Calculated properties

ZrS2 (space group P42/nmc, No. 137) by MACE-MPA-0 (machine-learned potential) (remark: doubtful: it includes the strain energy of another functional's geometry) -> relative total energy (Fm-3m phase taken as zero) -18.20 meV per atom